Computed values

When the reaction MoBr* + H* → Mo* + HBr* on Si-terminated hexagonal MoSi2(10-11) is calculated with harmonic transition-state theory on r2SCAN+rVV10//rev-vdW-DF2 (remark: the same calculation in rev-vdW-DF2 missed its lab check on barriers; the saddle is mainly another motion than the bond's breaking), the log10 of the forward rate constant in s⁻¹ (200 °C, per site at unit coverages) is -15.0, the log10 of the forward rate constant in s⁻¹ (300 °C, per site at unit coverages) is -9.7, the log10 of the forward rate constant in s⁻¹ (400 °C, per site at unit coverages) is -6.0 and the log10 of the backward rate constant in s⁻¹ (300 °C, per site at unit coverages) is 13.1.
When the reaction Ta(CH3)2(NH2)Cl2* → Ta(CH3)2(NH)Cl2* + H* on N-terminated ε-TaN(10-11) is calculated with harmonic transition-state theory on r2SCAN+rVV10//rev-vdW-DF2 (remark: the same calculation in rev-vdW-DF2 missed its lab check on barriers; the barrier may be far too high, as the path may not begin at the reactant's lowest pose), the log10 of the backward rate constant in s⁻¹ (300 °C, per site at unit coverages) is -6.6.
When an interstitial O2 molecule in a-InZnO with In:Zn = 1:2 (at a site beside a void where it rests at charge 0 as a triplet O2 molecule, with O bonded to Zn at 2.44 Å, and O bonded to Zn at 2.21 Å, Zn at 2.38 Å, Fermi level at the conduction band minimum, against O2 gas) is calculated with r²SCAN (remark: a learned potential made the glass; not checked against measurements, and a related check on crystals missed; without dispersion; one site in one model), the formation energy (charge -1) is 0.30 eV.
We ran r2SCAN-D4//ωB97X-D3(BJ) on the entrance-channel complex for gas-phase formation of Ta(SiHClF)F4 from TaF5 and SiHCl by insertion (spin multiplicity 1) (remark: not checked against measurements) and found that its enthalpy at 298 K relative to the separated reactants is -84.2 kJ/mol.
When a substitutional lanthanum impurity at the niobium site (La_Nb) in niobium carbide [Fm-3m] is calculated with r²SCAN (remark: not checked against measurements; may not be converged with the cell's size), the solution energy (against bulk La and bulk Nb) is 4.02 eV.
We ran HSE06 on an interstitial tungsten atom (W_i) in α-alumina [R-3c] (spin magnetic moments of 1 and 0 μB in charge states +1 and 0, respectively) and found that its transition level above valence band (+1/0) is 6.22 eV and its transition level below conduction band (+1/0) is 1.90 eV.
When the reaction Ge2H6(g) → GeH3* + GeH3* (dissociative adsorption; GeH3 goes to the Ge atom and GeH3 to the Sn atom) at neighbouring atoms of two dimers in one row (bare Ge and bare Sn) on otherwise H-covered Ge(001)-2×1 (2.56 nm² cell) is calculated with transition-state theory on HSE06-D3(BJ)//r2SCAN+rVV10 with a ωB97M-V cluster correction (remark: r2SCAN+rVV10 missed its lab check on barriers; a lower path may exist), the log10 of the rate of crossing the barrier in s⁻¹ (from the gas at 1 Torr, per free site, 300 °C) is -4.1, the log10 of the rate of crossing the barrier in s⁻¹ (from the gas at 1 Torr, per free site, 400 °C) is -3.3, the log10 of the rate of crossing the barrier in s⁻¹ (from the gas at 1 Torr, per free site, 500 °C) is -2.7, the log10 of the rate constant of crossing the barrier in s⁻¹ (from the adsorbed state, 300 °C) is 1.8, the log10 of the rate constant of crossing the barrier in s⁻¹ (from the adsorbed state, 400 °C) is 3.3 and the log10 of the rate constant of crossing the barrier in s⁻¹ (from the adsorbed state, 500 °C) is 4.4.
When the sulfur-copper pair (S_O–Cu_i) in α-quartz silica (charge 0, spin 1/2, about C1 symmetry, nucleus: S with 2 Si at 2.04 to 2.42 Å and 1 Cu at 2.22 Å, part of the defect, 2.22 Å from the atom with the most spin) is calculated with r2SCAN on HSE06 geometries (remark: this charge is never the stable one; the isotropic part lacks core polarization), the isotropic ³³S hyperfine coupling a is 81.2 MHz and the axial ³³S hyperfine coupling b (A∥ = a + 2b) is 23.4 MHz.
When a substitutional rhodium impurity at the niobium site (Rh_Nb) in B-niobium pentoxide [C2/c] is calculated with r²SCAN (remark: this charge state isn't settled), the Bader charge of the Rh atom (defect charge +4) is 1.96 e.
We ran harmonic transition-state theory on rev-vdW-DF2 on the reaction Ru(C6H6)(chd)* + O* → Ru(cyclo[CH2CHCHCHCHCH])(C6H6)* + OH* on Ru(10-11) (chd: 1,3-cyclohexadiene) (remark: this method missed its lab check on barriers; an adsorbate's ring lies on the surface, and has nearly left its metal) and found that its log10 of the backward rate constant in s⁻¹ (300 °C, per site at unit coverages) is -30.8.
When a Ga atom (bonded to 4 O; 2.51 Å from the defect) at interstitial H (charge +1; as a hydroxyl; nearest metals Ga at 2.4 Å, Ga at 2.5 Å, In at 2.5 Å, Ga at 2.6 Å and In at 2.8 Å) in amorphous In-Ga-O with In:Ga = 1:2 is calculated with HSE06 on r2SCAN geometries (remark: such values missed their lab check; a learned potential made the glass), the quadrupole coupling C_Q of ⁷¹Ga is 13.8 MHz.
When RhCl(CO) adsorbed on Rh(100) is calculated with rev-vdW-DF2, the net Bader charge on the adsorbate is -0.43 e, the work function change on adsorption (one adsorbate per 1.16 nm²) is 0.21 eV and the highest harmonic wavenumber of the adsorbate is 1809 cm-1.
When a Zn atom (bonded to 5 O; to 4 O without the defect; 3.77 Å from the defect) at interstitial H (charge -1; as H on metal; nearest metals Ga at 1.5 Å, Ga at 2.6 Å, Zn at 2.9 Å, Zn at 3.0 Å and Ga at 3.1 Å) in amorphous Ga-Zn oxide (Ga:Zn = 1:2) is calculated with r²SCAN (remark: such values missed their lab check; a learned potential made the glass; usually not the lowest form at this charge; includes a lasting rearrangement of the glass), the quadrupole coupling C_Q of ⁶⁷Zn is -22.6 MHz and the field-gradient asymmetry η is 0.64.
We ran HISS on the vacancy-hydrogen pair (V_As–H_i) in gallium arsenide (spin magnetic moments of 1 and 0 μB in charge states -1 and -2, respectively) (remark: one charge is never the lowest (negative U); the same atoms are lower as another defect) and found that its mass-weighted displacement ΔQ between the charge states (-1/-2) is 13.68 amu^½ Å and its largest displacement of an atom between the charge states (-1/-2) is 1.35 Å.
We ran DD-r2SCAN on the nitrogen-tantalum pair (N_O–Ta_Hf) in o-hafnium oxide [Pca21] (most favourable atomic arrangement for each defect charge) (remark: the supercell may bias an open shell's anisotropy; not checked against measurements) and found that its slope of the formation energy with tensile biaxial strain in the (001) plane (charge -1, Fermi level at the valence band top) is -16 meV/% and its slope of the formation energy with tensile strain under uniaxial stress along [100] (charge -1, Fermi level at the valence band top) is 27 meV/%.
When the band of the antisymmetric N-H stretch of weakly hydrogen-bonded NH2 bonded to Si (2 modes per cell) at the reacting site after the step N-H* + Mo(NtBu)2(NMe2)2 → N-Mo(NtBu)2(NMe2)* + HNMe2 on β-Si3N4(0001) covered with NH2 (6.0 nm⁻²) and NH (6.0 nm⁻²) (slab model with a cell area of 1.5 nm²) is calculated with PBEsol (remark: not checked against measurements; the product may have lower forms), the infrared intensity (per cell, field normal to the surface) is 33 km/mol.
We ran LDA on r2SCAN+rVV10 geometries on an unsupported (001) nanosheet comprising 6 cationic layers of orthorhombic Pca21-ZrO2 (polar axis c, 1×2 cell, 2 OH⁻ on the positive face and 2 H⁺ on the negative face, co-doped with 1 Al for Zr and 1 F for O per 53 Å² cell, dopants in the middle layers) (remark: not checked against measurements; includes a rearrangement of a face) and found that its solution energy (taking up corundum and HF and giving off monoclinic ZrO2 and H2O) is -0.232 eV per Al.
We ran HSE06 on r2SCAN+rVV10 geometries on cubic rocksalt (B1) GaN with lithium and silicon substituting 8.33% and 16.7% of the cations, respectively (fully relaxed, single Ga36Si8Li4N48 SQS) (remark: this method missed its lab check) and found that its computed band gap (counting any defect levels) is 2.45 eV.
When cleavage through a sheet of Ru on Cu sites in the (111) plane of Cu [Fm-3m] (6.03 Ru per nm² or 1 per 3 primitive cells of the plane, neutral cell, cut between atomic planes 2.06 Å apart) is calculated with r²SCAN (remark: this method missed its lab check), the change in the relaxed work of separation per Ru atom (its segregation energy from the crystal to the new surface, negative if it embrittles) is 0.14 eV and the relative change in the relaxed work of separation (from the pure crystal's) is 4.2 %.
When Ge-Si bond breaking by acid hydrolysis (H3O⁺, aqueous) in the GeH(SiH3)2-SiH3 cluster model of SiGe (microsolvated by 3 additional H2O, c(etchant) = 1 mol/L, direct path without an adduct) is calculated with ωB97M-V/SMD//B3LYP-D4 (remark: this method missed its lab check; ωB97M-V's barriers for Ge and SiGe are far above those from measured etch rates), the gas-phase electronic part of the Gibbs energy barrier at 25 °C is 118.0 kJ/mol, the continuum solvation part of the Gibbs energy barrier at 25 °C is 37.8 kJ/mol, the zero-point part of the Gibbs energy barrier at 25 °C is -2.7 kJ/mol, the thermal enthalpy part of the Gibbs energy barrier at 25 °C is -1.0 kJ/mol and the entropic (-TΔS) part of the Gibbs energy barrier at 25 °C is 56.4 kJ/mol.
When Sc on Hf's site next to interstitial H in HfZrO4 [Pc] (an ordered alloy, in its lowest form at each charge) is calculated with DD-r2SCAN (remark: the supercell may bias an open shell's anisotropy; not checked against measurements), the slope of the formation energy with tensile biaxial strain in the (001) plane (charge +1, Fermi level at the valence band top) is -9 meV/% and the slope of the formation energy with tensile strain under uniaxial stress along [100] (charge +1, Fermi level at the valence band top) is -13 meV/%.
We ran DD-r2SCAN on a vacancy of Si next to interstitial F in 4H-SiC [P63mc] (on the hexagonal site of Si, net spin 1 μB at charge 0 and 2 μB at charge -1) (remark: the spin is unsure; may be a broken-symmetry spin state) and found that its mass-weighted displacement ΔQ between the charge states (0/-1) is 1.31 amu^½ Å and its largest displacement of an atom between the charge states (0/-1) is 0.23 Å.
When the reaction TiCp2* → Ti(cyclo[CCHCHCHCH])(Cp)* + H* on Si/Ti-terminated Ti5Si3(0001) is calculated with rev-vdW-DF2 (remark: the program warned about an electronic state), the C-H distance in the transition state (breaking bond) is 1.48 Å, the magnitude of the transition state's imaginary frequency (rigid slab) is 1116 cm-1, the net Bader charge on the adsorbate in the transition state is -1.08 e and the zero-point correction to the forward barrier is -0.02 eV.
We ran transition-state theory on r2SCAN+rVV10 on the reaction NH3(g) → NH2* + H* (dissociative adsorption; NH2 goes to the In atom and H to the N atom) at two bonded surface atoms (bare In and bare N) on clean InN(11-20) surface (1.40 nm² simulation cell) (remark: this method missed its lab check on barriers) and found that its log10 of the rate of crossing the barrier in s⁻¹ (from the gas at 1 Torr, per free site, 550 °C) is 4.8, its log10 of the rate of crossing the barrier in s⁻¹ (from the gas at 1 Torr, per free site, 700 °C) is 4.6, its log10 of the rate constant of crossing the barrier in s⁻¹ (from the adsorbed state, 400 °C) is 5.2, its log10 of the rate constant of crossing the barrier in s⁻¹ (from the adsorbed state, 550 °C) is 6.7 and its log10 of the rate constant of crossing the barrier in s⁻¹ (from the adsorbed state, 700 °C) is 7.8.